Computed values

Q: What does HSE06 hybrid DFT give for a Ti–Lu defect pair (Ti_{Hf}–Lu_{Hf}) in monoclinic hafnia in P2_1/c, #14 (charge 0, spin 1/2, about C1 symmetry, nucleus: O with 1 Ti at 1.82 Å, 1 Hf at 2.19 Å and 1 Lu at 2.24 Å, 2.58 Å from the atom with the most spin)?
A: The smallest-magnitude principal value of the ¹⁷O hyperfine tensor is -0.03 MHz, the intermediate-magnitude principal value of the ¹⁷O hyperfine tensor is -0.80 MHz, the ¹⁷O HFC principal value A_ii (greatest in magnitude) is -44.6 MHz and the core-polarization contribution to the ¹⁷O isotropic hyperfine coupling constant is 12.8 MHz.

Task: estimate the HSE06 hybrid DFT result for a vacancy–Ta defect pair (Vac_{O}–Ta_{Zr}) in m-zirconium dioxide (charge 0, spin 1/2, on the O site with 4 Zr at a mean 2.21 Å, about C1 symmetry, nucleus: O with 4 Zr at 2.11 to 2.34 Å, 3.89 Å from the atom with the most spin).
Answer: smallest-magnitude principal value of the ¹⁷O hyperfine tensor -0.47 MHz, intermediate-magnitude principal value of the ¹⁷O hyperfine tensor -0.81 MHz, ¹⁷O HFC principal value A_ii (greatest in magnitude) -6.38 MHz and core-polarization contribution to the ¹⁷O isotropic hyperfine coupling constant 1.18 MHz

Q: What does HSE06 hybrid DFT give for a Co-for-Hf substitution in zircon-type hafnium orthosilicate (charge +1, spin 3, about C1 symmetry, nucleus: O with 1 Si at 1.67 Å and 1 Hf at 2.15 Å, 2.86 Å from the atom with the most spin) (remark: a lower, rearranged state exists; the ground state is unsure)?
A: The smallest-magnitude principal value of the ¹⁷O hyperfine tensor is 10.9 MHz, the intermediate-magnitude principal value of the ¹⁷O hyperfine tensor is 11.6 MHz, the ¹⁷O HFC principal value A_ii (greatest in magnitude) is -46.7 MHz and the core-polarization contribution to the ¹⁷O isotropic hyperfine coupling constant is 16.2 MHz.

Q: What does HSE06 hybrid DFT give for C on O's site next to F on O's site in alpha-Al2O3 in R-3c (charge +1, spin 1, about C1 symmetry, nucleus: O with 4 Al at 1.86 to 2.09 Å, 2.56 Å from the atom with the most spin) (remark: the ground state is unsure)?
A: The smallest-magnitude principal value of the ¹⁷O hyperfine tensor is -12.7 MHz, the intermediate-magnitude principal value of the ¹⁷O hyperfine tensor is -13.3 MHz, the ¹⁷O HFC principal value A_ii (greatest in magnitude) is -30.5 MHz and the core-polarization contribution to the ¹⁷O isotropic hyperfine coupling constant is 4.51 MHz.

Task: estimate the HSE06 hybrid DFT result for a Cd-for-Sn substitution in rutile stannic oxide (charge +1, spin 3/2, about C1 symmetry, nucleus: O with 2 Sn at 2.02 to 2.06 Å and 1 Cd at 2.14 Å, 2.76 Å from the atom with the most spin).
Answer: smallest-magnitude principal value of the ¹⁷O hyperfine tensor -0.33 MHz, intermediate-magnitude principal value of the ¹⁷O hyperfine tensor -1.06 MHz, ¹⁷O HFC principal value A_ii (greatest in magnitude) -34.3 MHz and core-polarization contribution to the ¹⁷O isotropic hyperfine coupling constant 9.64 MHz

Task: estimate the HSE06 hybrid DFT result for La on Hf's site next to a vacancy of O in HfZrO4 in Pc (polar orthorhombic phase, Hf and Zr in alternate (001) planes, charge 0, spin 1/2, on the O site with 2 Hf and 1 Zr at a mean 2.11 Å, about C1 symmetry, nucleus: O with 2 Hf at 2.12 to 2.24 Å and 2 Zr at 2.15 to 2.20 Å, 2.2 Å from the atom with the most spin).
Answer: smallest-magnitude principal value of the ¹⁷O hyperfine tensor -8.91 MHz, intermediate-magnitude principal value of the ¹⁷O hyperfine tensor -9.00 MHz, ¹⁷O HFC principal value A_ii (greatest in magnitude) -13.2 MHz and core-polarization contribution to the ¹⁷O isotropic hyperfine coupling constant 0.80 MHz

Task: estimate the HSE06 hybrid DFT result for a Ti–Ga defect pair (Ti_{Mg}–Ga_{Mg}) in MgO (magnesia) in Fm-3m, #225 (charge -1, spin 1, about C2v symmetry, nucleus: O with 5 Mg at 2.03 to 2.11 Å and 1 Ti at 2.20 Å, 2.2 Å from the atom with the most spin, mean of 2 alike).
Answer: smallest-magnitude principal value of the ¹⁷O hyperfine tensor -0.79 MHz, intermediate-magnitude principal value of the ¹⁷O hyperfine tensor -1.67 MHz, ¹⁷O HFC principal value A_ii (greatest in magnitude) 4.39 MHz and core-polarization contribution to the ¹⁷O isotropic hyperfine coupling constant 1.76 MHz

Q: What does HSE06 hybrid DFT give for a Pt-for-Ti substitution in rutile titania (charge +2, spin 1, about C1 symmetry, nucleus: O with 1 Pt at 1.91 Å and 2 Ti at 2.14 to 2.16 Å, with the most spin, mean of 2 alike)?
A: The smallest-magnitude principal value of the ¹⁷O hyperfine tensor is 23.3 MHz, the intermediate-magnitude principal value of the ¹⁷O hyperfine tensor is 25.3 MHz, the ¹⁷O HFC principal value A_ii (greatest in magnitude) is -120 MHz and the core-polarization contribution to the ¹⁷O isotropic hyperfine coupling constant is 42.1 MHz.

Task: estimate the HSE06 hybrid DFT result for a Cl–Ca defect pair (Cl_{O}–Ca_{Ga}) in beta-gallium(III) oxide in C2/m, #12 (charge +2, spin 1, on the Ga site with 4 O at a mean 1.84 Å and the O site with 3 Ga at a mean 1.91 Å, about C1 symmetry, nucleus: O with 3 Ga at 1.89 to 2.04 Å, 5.38 Å from the atom with the most spin).
Answer: smallest-magnitude principal value of the ¹⁷O hyperfine tensor 17.4 MHz, intermediate-magnitude principal value of the ¹⁷O hyperfine tensor 17.7 MHz, ¹⁷O HFC principal value A_ii (greatest in magnitude) -116 MHz and core-polarization contribution to the ¹⁷O isotropic hyperfine coupling constant 38.5 MHz

Task: estimate the HSE06 hybrid DFT result for Hf on Ge's site next to a vacancy of Ge in alpha-quartz GeO2 in P3121 (charge -1, spin 1/2, about C1 symmetry, nucleus: O with 1 Ge at 1.70 Å and 1 Hf at 2.10 Å, part of the defect, 2.51 Å from the atom with the most spin).
Answer: smallest-magnitude principal value of the ¹⁷O hyperfine tensor -4.21 MHz, intermediate-magnitude principal value of the ¹⁷O hyperfine tensor -4.87 MHz, ¹⁷O HFC principal value A_ii (greatest in magnitude) -17.5 MHz and core-polarization contribution to the ¹⁷O isotropic hyperfine coupling constant 3.33 MHz

Task: estimate the HSE06 hybrid DFT result for a S–B defect pair (S_{O}–B_{Si}) in alpha-quartz silicon dioxide in P3_221, #154 (charge +2, spin 1/2, about C1 symmetry, nucleus: O with 2 Si at 1.62 Å, 2.83 Å from the atom with the most spin).
Answer: smallest-magnitude principal value of the ¹⁷O hyperfine tensor -10.2 MHz, intermediate-magnitude principal value of the ¹⁷O hyperfine tensor -10.3 MHz, ¹⁷O HFC principal value A_ii (greatest in magnitude) -24.3 MHz and core-polarization contribution to the ¹⁷O isotropic hyperfine coupling constant 3.43 MHz

Q: What does HSE06 hybrid DFT give for a vacancy–P defect pair (Vac_{O}–P_{Si}) in zircon (ZrSiO4) (charge 0, spin 1/2, about Cs symmetry, nucleus: O with 1 P at 1.63 Å and 2 Zr at 2.16 to 2.25 Å, 4.31 Å from the atom with the most spin, mean of 2 alike)?
A: The smallest-magnitude principal value of the ¹⁷O hyperfine tensor is -24.9 MHz, the intermediate-magnitude principal value of the ¹⁷O hyperfine tensor is -25.2 MHz, the ¹⁷O HFC principal value A_ii (greatest in magnitude) is -35.3 MHz and the core-polarization contribution to the ¹⁷O isotropic hyperfine coupling constant is 2.08 MHz.